DFT results

Sc3Fe3GaGe2 in P-62m, #189 was studied in DFT (r2SCAN), where its volumetric mass density equals 5.80 g/cm3, its decomposition energy ΔEd (compound minus competing phases) equals 52 meV atom⁻¹, its energy of cohesion equals 4.61 eV per atom and its electronic DOS g(EF) equals 0.37 per eV per atom.
Within r2SCAN+rVV10, Hf3Te5 in P-3, #147 is found to have a volumetric mass density of 8.45 g/cm3, a decomposition energy ΔEd (compound minus competing phases) of 6 meV atom⁻¹, an energy of cohesion of 5.01 eV per atom and an electronic DOS g(EF) of 0.32 per eV per atom.
Within DFT (r2SCAN), Al2WO5 in Pnnm, #58 is found to have a volumetric mass density of 5.56 g/cm3, a decomposition energy ΔEd (compound minus competing phases) of 152 meV atom⁻¹ and an energy of cohesion of 6.38 eV per atom.
HfO(NO3)2 in P21, #4 was studied in r2SCAN+rVV10, where its volumetric mass density equals 4.45 g/cm3, its decomposition energy ΔEd (compound minus competing phases) equals 35 meV atom⁻¹ and its energy of cohesion equals 4.92 eV per atom.
Within DFT (r2SCAN), Ba9TiTa8O27 in P4/mmm, #123 is found to have a volumetric mass density of 8.56 g/cm3, a decomposition energy ΔEd (compound minus competing phases) of 28 meV atom⁻¹, an energy of cohesion of 6.82 eV per atom and an electronic DOS g(EF) of 0.23 per eV per atom.
Within DFT (r2SCAN), Ga7B3 in P-3, #147 is found to have a volumetric mass density of 5.79 g/cm3, a decomposition energy ΔEd (compound minus competing phases) of 162 meV atom⁻¹, an energy of cohesion of 3.68 eV per atom and an electronic DOS g(EF) of 0.24 per eV per atom.
Fe6ScGa2Ir3O18 in P-31m, #162 was studied in DFT (r2SCAN), where its volumetric mass density equals 7.10 g/cm3, its decomposition energy ΔEd (compound minus competing phases) equals 123 meV atom⁻¹ and its energy of cohesion equals 5.28 eV per atom.
Within DFT (r2SCAN), Ti5FePd14 in P4/m, #83 is found to have a volumetric mass density of 10.11 g/cm3, a decomposition energy ΔEd (compound minus competing phases) of 27 meV atom⁻¹, an energy of cohesion of 4.87 eV per atom and an electronic DOS g(EF) of 0.38 per eV per atom.